Calculated properties

Cu2TiS4 (space group Imma), (001) surface, ending in half a plane of Cu over 2 S by r²SCAN -> mean surface energy 0.45 J/m², mean tensile surface stress averaged over directions 0.0 N/m